Relaxed structures from a DFT study of an adlayer of acac on Rh(100)

They can include metastable forms and reference structures, such as a clean host or a free molecule. Learned potentials proposed many of the starting structures, and made any amorphous part.

A slab (C15H21O6Rh80), relaxed in rev-vdW-DF2 with the first 48 atoms held:
122
Lattice="10.7803 0 0 0 10.7803 0 0 0 27.5" pbc="T T F"
Rh 0 0 6
Rh 2.695 0 6
Rh 5.39 0 6
Rh 8.085 0 6
Rh 0 2.695 6
Rh 2.695 2.695 6
Rh 5.39 2.695 6
Rh 8.085 2.695 6
Rh 0 5.39 6
Rh 2.695 5.39 6
Rh 5.39 5.39 6
Rh 8.085 5.39 6
Rh 0 8.085 6
Rh 2.695 8.085 6
Rh 5.39 8.085 6
Rh 8.085 8.085 6
Rh 1.347 1.347 7.906
Rh 4.043 1.347 7.906
Rh 6.738 1.347 7.906
Rh 9.433 1.347 7.906
Rh 1.347 4.043 7.906
Rh 4.043 4.043 7.906
Rh 6.738 4.043 7.906
Rh 9.433 4.043 7.906
Rh 1.347 6.738 7.906
Rh 4.043 6.738 7.906
Rh 6.738 6.738 7.906
Rh 9.433 6.738 7.906
Rh 1.347 9.433 7.906
Rh 4.043 9.433 7.906
Rh 6.738 9.433 7.906
Rh 9.433 9.433 7.906
Rh 0 0 9.811
Rh 2.695 0 9.811
Rh 5.39 0 9.811
Rh 8.085 0 9.811
Rh 0 2.695 9.811
Rh 2.695 2.695 9.811
Rh 5.39 2.695 9.811
Rh 8.085 2.695 9.811
Rh 0 5.39 9.811
Rh 2.695 5.39 9.811
Rh 5.39 5.39 9.811
Rh 8.085 5.39 9.811
Rh 0 8.085 9.811
Rh 2.695 8.085 9.811
Rh 5.39 8.085 9.811
Rh 8.085 8.085 9.811
Rh 1.348 1.34 11.703
Rh 4.045 1.339 11.721
Rh 6.733 1.345 11.712
Rh 9.427 1.34 11.709
Rh 1.38 4.023 11.742
Rh 6.73 4.038 11.724
Rh 9.433 4.072 11.742
Rh 1.33 6.728 11.723
Rh 4.008 6.733 11.743
Rh 9.407 6.743 11.744
Rh 6.741 6.761 11.717
Rh 1.33 9.421 11.718
Rh 4.03 9.405 11.729
Rh 9.415 9.416 11.749
Rh 6.736 9.452 11.741
Rh 4.058 4.041 11.756
Rh 10.754 0.011 13.54
Rh 0.026 2.668 13.527
Rh 8.214 2.719 13.549
Rh 2.636 10.754 13.514
Rh 2.68 2.653 13.612
Rh 5.444 2.752 13.634
Rh 0.022 5.354 13.628
Rh 2.704 5.359 13.612
Rh 5.428 5.416 13.575
Rh 8.098 5.411 13.604
Rh 0.003 8.119 13.641
Rh 2.711 8.089 13.605
Rh 5.404 8.058 13.598
Rh 8.088 8.127 13.632
Rh 5.306 10.712 13.647
Rh 7.997 0.093 13.67
O 6.98 2.439 15.144
O 4.171 2.179 15.2
C 4.48 0.898 15.521
C 7.108 1.107 15.473
O 7.445 5.501 15.519
C 0.131 6.709 15.53
C 5.663 7.208 15.544
O 2.156 8.074 15.547
C 5.835 0.4 15.647
O 2.133 5.31 15.554
C 0.809 5.405 15.636
C 6.126 5.727 15.565
C 0.829 8.001 15.641
O 7.796 8.284 15.745
H 2.412 0.363 15.858
H 9.894 6.714 15.934
H 4.678 7.262 16.029
H 0.463 3.345 16.152
C 6.682 7.99 16.25
H 0.433 10.059 16.165
H 5.907 10.271 16.246
C 3.404 0.22 16.333
H 9.099 1.387 16.271
C 8.162 0.881 16.545
H 5.674 3.826 16.474
C 0.147 4.346 16.494
H 9.831 4.416 16.461
H 4.292 4.974 16.474
C 0.207 9.047 16.542
H 3.574 9.924 16.455
C 5.381 4.876 16.579
H 9.9 8.924 16.605
H 8.361 10.59 16.677
H 3.35 0.712 17.323
H 7.801 1.3 17.503
H 0.49 4.47 17.538
H 5.668 5.212 17.595
H 0.646 8.954 17.552
C 6.469 8.283 17.712
H 5.437 8.604 17.909
H 7.184 9.029 18.08
H 6.626 7.342 18.27

A slab (C15H21O6Rh80), relaxed in rev-vdW-DF2 with the first 48 atoms held:
122
Lattice="10.7803 0 0 0 10.7803 0 0 0 27.5" pbc="T T F"
Rh 0 0 6
Rh 2.695 0 6
Rh 5.39 0 6
Rh 8.085 0 6
Rh 0 2.695 6
Rh 2.695 2.695 6
Rh 5.39 2.695 6
Rh 8.085 2.695 6
Rh 0 5.39 6
Rh 2.695 5.39 6
Rh 5.39 5.39 6
Rh 8.085 5.39 6
Rh 0 8.085 6
Rh 2.695 8.085 6
Rh 5.39 8.085 6
Rh 8.085 8.085 6
Rh 1.347 1.347 7.906
Rh 4.043 1.347 7.906
Rh 6.738 1.347 7.906
Rh 9.433 1.347 7.906
Rh 1.347 4.043 7.906
Rh 4.043 4.043 7.906
Rh 6.738 4.043 7.906
Rh 9.433 4.043 7.906
Rh 1.347 6.738 7.906
Rh 4.043 6.738 7.906
Rh 6.738 6.738 7.906
Rh 9.433 6.738 7.906
Rh 1.347 9.433 7.906
Rh 4.043 9.433 7.906
Rh 6.738 9.433 7.906
Rh 9.433 9.433 7.906
Rh 0 0 9.811
Rh 2.695 0 9.811
Rh 5.39 0 9.811
Rh 8.085 0 9.811
Rh 0 2.695 9.811
Rh 2.695 2.695 9.811
Rh 5.39 2.695 9.811
Rh 8.085 2.695 9.811
Rh 0 5.39 9.811
Rh 2.695 5.39 9.811
Rh 5.39 5.39 9.811
Rh 8.085 5.39 9.811
Rh 0 8.085 9.811
Rh 2.695 8.085 9.811
Rh 5.39 8.085 9.811
Rh 8.085 8.085 9.811
Rh 1.346 1.342 11.703
Rh 4.04 1.343 11.712
Rh 6.733 1.349 11.712
Rh 9.428 1.337 11.708
Rh 1.38 4.027 11.739
Rh 4.061 4.043 11.749
Rh 6.739 4.039 11.726
Rh 9.44 4.062 11.736
Rh 1.335 6.727 11.721
Rh 6.744 6.747 11.73
Rh 9.411 6.742 11.725
Rh 1.324 9.424 11.717
Rh 4.034 9.399 11.743
Rh 6.734 9.451 11.747
Rh 4.027 6.749 11.759
Rh 9.397 9.415 11.753
Rh 10.754 0.007 13.538
Rh 0.028 2.667 13.528
Rh 2.64 10.77 13.513
Rh 2.676 2.664 13.602
Rh 8.216 2.71 13.556
Rh 5.456 2.763 13.631
Rh 0.03 5.35 13.644
Rh 2.718 5.369 13.599
Rh 5.421 5.406 13.55
Rh 8.128 5.416 13.599
Rh 2.665 8.105 13.614
Rh 8.114 8.101 13.615
Rh 10.754 8.105 13.619
Rh 5.314 10.748 13.607
Rh 7.992 0.071 13.67
Rh 5.308 8.082 13.698
O 4.174 2.264 15.218
O 6.98 2.396 15.153
O 6.705 7.978 15.356
C 7.044 1.051 15.458
C 0.134 6.637 15.544
O 2.044 8.154 15.543
C 5.733 0.402 15.633
C 4.412 0.983 15.562
C 0.898 5.389 15.648
O 2.226 5.377 15.554
C 5.622 5.733 15.605
C 0.725 7.985 15.626
O 7.957 5.226 15.707
C 5.648 7.238 15.681
H 2.321 0.765 16.022
H 9.901 6.574 15.951
H 0.71 3.303 16.13
H 4.695 5.373 16.072
C 6.799 5.085 16.181
H 0.221 10.011 16.182
H 5.793 10.243 16.188
H 9.048 1.163 16.288
C 3.292 0.384 16.382
H 3.264 10.07 16.36
C 8.064 0.748 16.547
C 0.325 4.271 16.495
H 10.008 4.264 16.476
H 9.721 8.812 16.546
C 0.025 8.981 16.528
H 8.155 10.443 16.695
H 3.784 7.338 16.766
C 4.797 7.756 16.817
H 4.733 8.847 16.815
H 5.808 3.571 17.306
H 3.409 0.721 17.431
C 6.622 4.298 17.447
H 7.725 1.2 17.499
H 0.673 4.401 17.537
H 0.425 8.88 17.555
H 7.55 3.781 17.717
H 5.265 7.443 17.769
H 6.317 4.975 18.263

A slab (C15H21O6Rh80), relaxed in rev-vdW-DF2 with the first 48 atoms held:
122
Lattice="10.7803 0 0 0 10.7803 0 0 0 27.5" pbc="T T F"
Rh 0 0 6
Rh 2.695 0 6
Rh 5.39 0 6
Rh 8.085 0 6
Rh 0 2.695 6
Rh 2.695 2.695 6
Rh 5.39 2.695 6
Rh 8.085 2.695 6
Rh 0 5.39 6
Rh 2.695 5.39 6
Rh 5.39 5.39 6
Rh 8.085 5.39 6
Rh 0 8.085 6
Rh 2.695 8.085 6
Rh 5.39 8.085 6
Rh 8.085 8.085 6
Rh 1.347 1.347 7.906
Rh 4.043 1.347 7.906
Rh 6.738 1.347 7.906
Rh 9.433 1.347 7.906
Rh 1.347 4.043 7.906
Rh 4.043 4.043 7.906
Rh 6.738 4.043 7.906
Rh 9.433 4.043 7.906
Rh 1.347 6.738 7.906
Rh 4.043 6.738 7.906
Rh 6.738 6.738 7.906
Rh 9.433 6.738 7.906
Rh 1.347 9.433 7.906
Rh 4.043 9.433 7.906
Rh 6.738 9.433 7.906
Rh 9.433 9.433 7.906
Rh 0 0 9.811
Rh 2.695 0 9.811
Rh 5.39 0 9.811
Rh 8.085 0 9.811
Rh 0 2.695 9.811
Rh 2.695 2.695 9.811
Rh 5.39 2.695 9.811
Rh 8.085 2.695 9.811
Rh 0 5.39 9.811
Rh 2.695 5.39 9.811
Rh 5.39 5.39 9.811
Rh 8.085 5.39 9.811
Rh 0 8.085 9.811
Rh 2.695 8.085 9.811
Rh 5.39 8.085 9.811
Rh 8.085 8.085 9.811
Rh 1.361 1.337 11.709
Rh 4.053 1.347 11.704
Rh 6.746 1.341 11.716
Rh 9.441 1.342 11.697
Rh 1.353 4.043 11.719
Rh 6.723 4.028 11.73
Rh 4.054 4.076 11.739
Rh 9.411 4.052 11.75
Rh 1.331 6.744 11.725
Rh 6.721 6.738 11.727
Rh 9.398 6.722 11.744
Rh 4.004 6.763 11.749
Rh 1.369 9.437 11.733
Rh 6.749 9.415 11.72
Rh 9.444 9.39 11.737
Rh 4.056 9.427 11.77
Rh 0.027 0.013 13.536
Rh 10.771 2.672 13.523
Rh 8.157 10.752 13.51
Rh 2.591 2.713 13.552
Rh 8.147 2.661 13.589
Rh 5.344 2.752 13.608
Rh 5.391 5.349 13.617
Rh 0.01 5.357 13.63
Rh 2.686 5.394 13.591
Rh 8.095 5.361 13.618
Rh 0.012 8.115 13.627
Rh 2.7 8.146 13.63
Rh 8.089 8.082 13.631
Rh 5.484 10.739 13.619
Rh 2.81 0.095 13.674
Rh 5.394 8.137 13.683
O 6.68 2.25 15.137
O 3.845 2.424 15.142
C 5.439 6.651 15.348
C 6.434 0.973 15.504
C 3.791 1.091 15.468
O 2.17 5.394 15.546
C 0.127 6.728 15.529
C 5.097 0.435 15.633
C 6.154 5.345 15.639
O 7.462 5.257 15.562
C 0.843 5.449 15.636
C 0.777 8.047 15.637
O 7.488 7.986 15.629
O 2.103 8.177 15.576
H 4.432 6.644 15.781
C 6.21 7.826 15.82
H 9.888 6.703 15.926
H 8.528 0.789 15.969
H 0.544 3.379 16.146
H 0.258 10.094 16.1
H 5.038 10.302 16.218
C 7.561 0.401 16.335
H 1.8 1.224 16.311
H 7.593 10.087 16.329
C 0.217 4.372 16.498
H 9.899 4.421 16.485
H 9.765 8.902 16.519
C 0.068 9.079 16.493
C 2.775 0.782 16.555
H 4.407 4.487 16.601
C 5.494 4.544 16.741
H 2.658 10.476 16.679
H 5.922 3.538 16.782
C 5.66 8.329 17.145
H 4.568 8.451 17.108
H 7.442 0.756 17.378
H 3.128 1.217 17.51
H 0.575 4.497 17.537
H 0.47 9.031 17.522
H 6.145 9.247 17.492
H 5.702 5.052 17.702
H 5.878 7.546 17.894

A slab (C15H21O6Rh80), relaxed in rev-vdW-DF2 with the first 48 atoms held:
122
Lattice="10.7803 0 0 0 10.7803 0 0 0 27.5" pbc="T T F"
Rh 0 0 6
Rh 2.695 0 6
Rh 5.39 0 6
Rh 8.085 0 6
Rh 0 2.695 6
Rh 2.695 2.695 6
Rh 5.39 2.695 6
Rh 8.085 2.695 6
Rh 0 5.39 6
Rh 2.695 5.39 6
Rh 5.39 5.39 6
Rh 8.085 5.39 6
Rh 0 8.085 6
Rh 2.695 8.085 6
Rh 5.39 8.085 6
Rh 8.085 8.085 6
Rh 1.347 1.347 7.906
Rh 4.043 1.347 7.906
Rh 6.738 1.347 7.906
Rh 9.433 1.347 7.906
Rh 1.347 4.043 7.906
Rh 4.043 4.043 7.906
Rh 6.738 4.043 7.906
Rh 9.433 4.043 7.906
Rh 1.347 6.738 7.906
Rh 4.043 6.738 7.906
Rh 6.738 6.738 7.906
Rh 9.433 6.738 7.906
Rh 1.347 9.433 7.906
Rh 4.043 9.433 7.906
Rh 6.738 9.433 7.906
Rh 9.433 9.433 7.906
Rh 0 0 9.811
Rh 2.695 0 9.811
Rh 5.39 0 9.811
Rh 8.085 0 9.811
Rh 0 2.695 9.811
Rh 2.695 2.695 9.811
Rh 5.39 2.695 9.811
Rh 8.085 2.695 9.811
Rh 0 5.39 9.811
Rh 2.695 5.39 9.811
Rh 5.39 5.39 9.811
Rh 8.085 5.39 9.811
Rh 0 8.085 9.811
Rh 2.695 8.085 9.811
Rh 5.39 8.085 9.811
Rh 8.085 8.085 9.811
Rh 1.339 1.338 11.695
Rh 4.044 1.345 11.701
Rh 6.738 1.335 11.721
Rh 9.425 1.336 11.723
Rh 1.349 4.049 11.704
Rh 6.751 4.021 11.731
Rh 4.049 4.055 11.725
Rh 9.435 4.063 11.742
Rh 1.335 6.743 11.725
Rh 6.75 6.735 11.723
Rh 4.024 6.752 11.745
Rh 9.42 6.758 11.746
Rh 1.336 9.42 11.733
Rh 6.738 9.428 11.746
Rh 4.051 9.429 11.759
Rh 9.407 9.41 11.788
Rh 2.665 0.019 13.527
Rh 0.02 2.67 13.526
Rh 2.675 2.677 13.511
Rh 0.008 0.012 13.551
Rh 5.327 0.043 13.643
Rh 5.35 2.731 13.562
Rh 8.113 2.704 13.573
Rh 0.036 5.337 13.636
Rh 2.733 5.35 13.581
Rh 5.434 5.413 13.553
Rh 8.126 5.404 13.598
Rh 2.708 8.103 13.603
Rh 5.397 8.055 13.634
Rh 8.094 0.032 13.662
Rh 0.03 8.102 13.677
Rh 8.073 8.079 13.658
C 6.518 0.277 15.535
O 5.227 2.323 15.518
O 7.959 2.256 15.513
O 2.236 5.193 15.527
C 0.212 6.545 15.546
O 2.225 7.94 15.543
C 7.83 0.94 15.647
C 5.242 0.996 15.615
C 0.912 5.255 15.627
C 5.732 5.922 15.555
C 6.034 7.424 15.644
O 7.3 7.848 15.563
O 7.974 5.126 15.678
C 0.904 7.839 15.673
H 0.626 3.164 16.028
H 4.758 5.723 16.024
H 9.986 6.539 15.977
H 6.536 10.053 15.956
H 3.167 1.013 16.101
C 6.809 5.136 16.158
H 3.891 10.166 16.262
C 4.069 0.456 16.409
H 9.812 0.609 16.413
C 0.29 4.138 16.436
H 9.974 4.176 16.43
H 0.604 9.828 16.434
C 8.773 0.354 16.667
H 4.166 7.854 16.681
C 0.341 8.793 16.696
H 8.653 10.048 16.737
C 5.245 8.008 16.811
H 10.035 8.689 16.782
H 5.454 9.068 16.969
H 5.799 3.641 17.248
C 6.556 4.418 17.445
H 4.23 0.649 17.486
H 0.658 4.203 17.477
H 8.54 0.802 17.651
H 5.563 7.479 17.729
H 0.8 8.558 17.674
H 7.477 3.95 17.813
H 6.139 5.109 18.195

A slab (C20H28O8Rh80), relaxed in rev-vdW-DF2 with the first 48 atoms held:
136
Lattice="10.7803 0 0 0 10.7803 0 0 0 27.5" pbc="T T F"
Rh 0 0 6
Rh 2.695 0 6
Rh 5.39 0 6
Rh 8.085 0 6
Rh 0 2.695 6
Rh 2.695 2.695 6
Rh 5.39 2.695 6
Rh 8.085 2.695 6
Rh 0 5.39 6
Rh 2.695 5.39 6
Rh 5.39 5.39 6
Rh 8.085 5.39 6
Rh 0 8.085 6
Rh 2.695 8.085 6
Rh 5.39 8.085 6
Rh 8.085 8.085 6
Rh 1.347 1.347 7.906
Rh 4.043 1.347 7.906
Rh 6.738 1.347 7.906
Rh 9.433 1.347 7.906
Rh 1.347 4.043 7.906
Rh 4.043 4.043 7.906
Rh 6.738 4.043 7.906
Rh 9.433 4.043 7.906
Rh 1.347 6.738 7.906
Rh 4.043 6.738 7.906
Rh 6.738 6.738 7.906
Rh 9.433 6.738 7.906
Rh 1.347 9.433 7.906
Rh 4.043 9.433 7.906
Rh 6.738 9.433 7.906
Rh 9.433 9.433 7.906
Rh 0 0 9.811
Rh 2.695 0 9.811
Rh 5.39 0 9.811
Rh 8.085 0 9.811
Rh 0 2.695 9.811
Rh 2.695 2.695 9.811
Rh 5.39 2.695 9.811
Rh 8.085 2.695 9.811
Rh 0 5.39 9.811
Rh 2.695 5.39 9.811
Rh 5.39 5.39 9.811
Rh 8.085 5.39 9.811
Rh 0 8.085 9.811
Rh 2.695 8.085 9.811
Rh 5.39 8.085 9.811
Rh 8.085 8.085 9.811
Rh 1.362 1.35 11.729
Rh 9.427 1.319 11.749
Rh 6.716 1.359 11.713
Rh 1.334 4.027 11.741
Rh 4.045 4.064 11.727
Rh 6.736 4.063 11.698
Rh 9.429 4.054 11.716
Rh 4.028 6.74 11.729
Rh 6.743 6.709 11.749
Rh 9.454 6.749 11.713
Rh 4.056 9.418 11.741
Rh 6.741 9.444 11.716
Rh 1.345 9.454 11.727
Rh 9.434 9.454 11.698
Rh 4.059 1.341 11.761
Rh 1.331 6.732 11.761
Rh 8.058 2.725 13.473
Rh 8.112 8.115 13.473
Rh 2.721 0.025 13.592
Rh 2.705 2.727 13.601
Rh 5.375 5.343 13.566
Rh 0.003 5.386 13.579
Rh 2.669 5.416 13.592
Rh 2.684 8.117 13.601
Rh 0.015 10.733 13.566
Rh 5.387 10.776 13.579
Rh 5.387 2.616 13.669
Rh 0.014 2.782 13.737
Rh 0.003 8.006 13.668
Rh 5.376 8.172 13.736
Rh 8.195 0.103 13.796
Rh 7.975 5.494 13.797
O 10.511 1.203 15.15
O 9.479 4.932 15.174
O 5.659 6.594 15.15
O 6.691 10.322 15.174
C 8.665 2.623 15.432
C 9.796 3.616 15.447
C 7.505 8.013 15.432
C 6.374 9.006 15.447
C 9.161 1.224 15.51
O 5.478 3.697 15.462
C 7.009 6.615 15.51
O 10.692 9.088 15.462
C 3.153 2.96 15.64
C 2.237 8.35 15.64
C 4.641 2.698 15.699
O 2.883 5.347 15.684
C 0.748 8.089 15.698
O 2.506 10.736 15.685
H 7.78 2.878 16.04
H 8.39 8.268 16.04
H 2.623 2.157 16.175
H 2.766 7.547 16.174
C 2.968 4.267 16.304
C 2.422 9.656 16.304
H 6.132 1.361 16.504
H 10.037 6.752 16.502
H 0.711 4.278 16.594
H 4.679 9.67 16.594
H 4.448 0.817 16.719
C 5.109 1.687 16.711
C 10.671 3.562 16.692
H 6.888 4.815 16.712
H 0.94 6.206 16.716
C 0.28 7.077 16.71
C 5.499 8.953 16.691
H 9.281 10.205 16.712
C 8.92 0.456 16.798
C 7.249 5.847 16.798
H 0.302 2.561 16.864
H 5.087 7.952 16.863
H 7.857 0.45 17.063
H 8.312 5.839 17.063
H 9.48 0.958 17.61
H 10.06 3.86 17.565
H 6.689 6.349 17.61
H 6.11 9.251 17.565
H 5.078 2.157 17.713
H 0.311 7.546 17.712
C 3.07 4.341 17.806
C 2.322 9.729 17.807
H 4.142 4.374 18.069
H 1.25 9.76 18.071
H 2.6 5.259 18.184
H 2.79 10.648 18.184
H 2.628 3.459 18.289
H 2.765 8.847 18.288

A slab (C20H28O8Rh80), relaxed in rev-vdW-DF2 with the first 48 atoms held:
136
Lattice="10.7803 0 0 0 10.7803 0 0 0 27.5" pbc="T T F"
Rh 0 0 6
Rh 2.695 0 6
Rh 5.39 0 6
Rh 8.085 0 6
Rh 0 2.695 6
Rh 2.695 2.695 6
Rh 5.39 2.695 6
Rh 8.085 2.695 6
Rh 0 5.39 6
Rh 2.695 5.39 6
Rh 5.39 5.39 6
Rh 8.085 5.39 6
Rh 0 8.085 6
Rh 2.695 8.085 6
Rh 5.39 8.085 6
Rh 8.085 8.085 6
Rh 1.347 1.347 7.906
Rh 4.043 1.347 7.906
Rh 6.738 1.347 7.906
Rh 9.433 1.347 7.906
Rh 1.347 4.043 7.906
Rh 4.043 4.043 7.906
Rh 6.738 4.043 7.906
Rh 9.433 4.043 7.906
Rh 1.347 6.738 7.906
Rh 4.043 6.738 7.906
Rh 6.738 6.738 7.906
Rh 9.433 6.738 7.906
Rh 1.347 9.433 7.906
Rh 4.043 9.433 7.906
Rh 6.738 9.433 7.906
Rh 9.433 9.433 7.906
Rh 0 0 9.811
Rh 2.695 0 9.811
Rh 5.39 0 9.811
Rh 8.085 0 9.811
Rh 0 2.695 9.811
Rh 2.695 2.695 9.811
Rh 5.39 2.695 9.811
Rh 8.085 2.695 9.811
Rh 0 5.39 9.811
Rh 2.695 5.39 9.811
Rh 5.39 5.39 9.811
Rh 8.085 5.39 9.811
Rh 0 8.085 9.811
Rh 2.695 8.085 9.811
Rh 5.39 8.085 9.811
Rh 8.085 8.085 9.811
Rh 6.755 1.348 11.731
Rh 9.431 1.349 11.715
Rh 1.345 1.364 11.711
Rh 4.06 1.366 11.71
Rh 1.339 4.059 11.718
Rh 4.031 4.073 11.745
Rh 1.337 6.734 11.723
Rh 4.009 6.745 11.739
Rh 6.723 6.723 11.722
Rh 9.395 6.723 11.739
Rh 1.367 9.437 11.71
Rh 4.066 9.397 11.708
Rh 6.769 9.436 11.714
Rh 6.7 4.007 11.769
Rh 9.423 4.042 11.771
Rh 9.465 9.432 11.777
Rh 2.778 0.012 13.523
Rh 5.413 10.747 13.494
Rh 8.086 0.009 13.604
Rh 2.616 2.682 13.609
Rh 5.338 2.69 13.622
Rh 8.089 2.679 13.637
Rh 10.753 2.74 13.597
Rh 2.68 5.382 13.611
Rh 5.354 5.356 13.634
Rh 8.068 5.352 13.618
Rh 10.77 5.419 13.602
Rh 0.035 8.118 13.631
Rh 2.739 8.126 13.601
Rh 5.424 8.125 13.621
Rh 8.112 8.089 13.59
Rh 0.065 10.775 13.581
O 0.525 1.386 15.148
C 1.83 1.812 15.4
C 5.471 6.829 15.441
C 2.825 0.675 15.515
C 0.246 6.725 15.457
O 7.609 8.015 15.544
O 2.099 8.369 15.549
O 4.95 1.84 15.585
O 7.383 5.332 15.556
C 6.068 5.495 15.648
C 6.286 8.042 15.611
C 0.779 8.181 15.571
O 8.291 0.135 15.668
O 2.365 5.593 15.685
C 8.199 2.516 15.77
H 7.093 2.572 15.849
H 4.461 6.914 15.855
H 10.05 6.667 15.952
H 2.396 10.587 16.048
C 4.082 1.109 16.137
O 9.917 4.133 16.121
C 1.279 5.97 16.184
H 6.115 10.076 16.239
C 8.545 1.192 16.301
H 0.257 10.107 16.37
H 1.035 3.503 16.456
C 8.876 3.631 16.535
H 9.719 8.901 16.458
C 0.023 9.049 16.55
H 4.622 9.091 16.489
C 5.719 9.093 16.527
C 1.83 2.768 16.575
H 4.277 4.778 16.604
H 2.792 3.284 16.678
H 5.652 3.644 16.721
C 5.363 4.699 16.73
H 1.634 2.192 17.503
C 4.301 0.819 17.603
H 0.34 8.798 17.582
H 6.048 8.883 17.564
C 9.142 1.013 17.673
H 10.12 1.518 17.722
H 5.628 5.134 17.712
C 1.155 5.903 17.685
H 5.371 0.798 17.847
C 8.39 4.043 17.917
H 8.231 5.13 17.909
H 3.816 10.668 17.919
H 9.27 10.727 17.887
H 0.11 5.802 17.997
H 1.76 5.083 18.09
H 1.553 6.852 18.086
H 3.837 1.645 18.17
H 7.463 3.546 18.224
H 8.495 1.463 18.441
H 9.183 3.819 18.648

A slab (C20H28O8Rh80), relaxed in rev-vdW-DF2 with the first 48 atoms held:
136
Lattice="10.7803 0 0 0 10.7803 0 0 0 27.5" pbc="T T F"
Rh 0 0 6
Rh 2.695 0 6
Rh 5.39 0 6
Rh 8.085 0 6
Rh 0 2.695 6
Rh 2.695 2.695 6
Rh 5.39 2.695 6
Rh 8.085 2.695 6
Rh 0 5.39 6
Rh 2.695 5.39 6
Rh 5.39 5.39 6
Rh 8.085 5.39 6
Rh 0 8.085 6
Rh 2.695 8.085 6
Rh 5.39 8.085 6
Rh 8.085 8.085 6
Rh 1.347 1.347 7.906
Rh 4.043 1.347 7.906
Rh 6.738 1.347 7.906
Rh 9.433 1.347 7.906
Rh 1.347 4.043 7.906
Rh 4.043 4.043 7.906
Rh 6.738 4.043 7.906
Rh 9.433 4.043 7.906
Rh 1.347 6.738 7.906
Rh 4.043 6.738 7.906
Rh 6.738 6.738 7.906
Rh 9.433 6.738 7.906
Rh 1.347 9.433 7.906
Rh 4.043 9.433 7.906
Rh 6.738 9.433 7.906
Rh 9.433 9.433 7.906
Rh 0 0 9.811
Rh 2.695 0 9.811
Rh 5.39 0 9.811
Rh 8.085 0 9.811
Rh 0 2.695 9.811
Rh 2.695 2.695 9.811
Rh 5.39 2.695 9.811
Rh 8.085 2.695 9.811
Rh 0 5.39 9.811
Rh 2.695 5.39 9.811
Rh 5.39 5.39 9.811
Rh 8.085 5.39 9.811
Rh 0 8.085 9.811
Rh 2.695 8.085 9.811
Rh 5.39 8.085 9.811
Rh 8.085 8.085 9.811
Rh 6.728 1.348 11.701
Rh 1.371 1.358 11.747
Rh 1.336 4.019 11.749
Rh 4.044 4.043 11.726
Rh 6.732 4.06 11.69
Rh 9.431 4.053 11.712
Rh 4.016 6.742 11.72
Rh 6.749 6.727 11.732
Rh 9.453 6.748 11.717
Rh 4.048 9.419 11.74
Rh 6.74 9.444 11.718
Rh 1.342 9.46 11.736
Rh 9.433 9.452 11.703
Rh 4.051 1.323 11.753
Rh 9.434 1.317 11.753
Rh 1.33 6.725 11.766
Rh 8.058 2.729 13.468
Rh 5.373 5.33 13.529
Rh 8.101 8.108 13.484
Rh 2.738 0.038 13.617
Rh 5.4 0.016 13.579
Rh 5.409 2.729 13.565
Rh 2.665 5.401 13.591
Rh 10.778 5.38 13.578
Rh 2.676 8.115 13.596
Rh 0.012 10.737 13.577
Rh 2.736 2.712 13.671
Rh 10.774 8.008 13.67
Rh 5.36 8.172 13.727
Rh 8.18 0.102 13.805
Rh 0.028 2.776 13.758
Rh 7.947 5.486 13.804
O 5.601 6.547 15.126
O 10.488 1.193 15.172
O 9.472 4.935 15.17
O 6.66 10.297 15.192
C 8.649 2.63 15.428
C 7.459 7.964 15.437
C 6.339 8.975 15.45
C 9.132 1.228 15.509
C 9.785 3.618 15.451
C 6.955 6.56 15.49
O 10.66 9.069 15.48
O 2.925 5.294 15.646
C 2.202 8.325 15.626
O 5.465 2.504 15.656
C 0.713 8.061 15.695
O 2.528 10.71 15.73
C 3.088 2.871 15.777
H 7.763 2.872 16.037
H 2.736 7.517 16.149
H 8.342 8.201 16.055
H 2.283 2.297 16.273
C 4.393 2.329 16.277
C 3.033 4.27 16.346
C 2.382 9.62 16.318
H 9.996 6.735 16.507
H 0.724 4.222 16.614
H 6.75 4.734 16.629
H 4.639 9.648 16.574
C 10.635 3.567 16.715
H 0.889 6.149 16.657
C 0.25 7.034 16.694
C 5.447 8.919 16.682
H 9.155 10.203 16.718
C 8.838 0.47 16.792
C 7.152 5.75 16.759
H 5.016 7.922 16.836
H 0.194 2.548 16.935
H 7.766 0.517 17.02
H 8.21 5.677 17.035
H 4.881 0.623 17.455
H 9.398 0.95 17.617
C 4.524 1.65 17.614
H 10.025 3.935 17.562
H 6.605 6.243 17.585
H 6.053 9.191 17.568
H 0.319 7.472 17.708
C 3.148 4.499 17.834
C 2.195 9.643 17.815
H 1.109 9.652 18.014
H 4.21 4.453 18.13
H 2.772 5.5 18.086
H 3.587 1.635 18.18
H 5.303 2.165 18.199
H 2.62 8.748 18.29
H 2.627 10.547 18.256
H 2.604 3.738 18.41
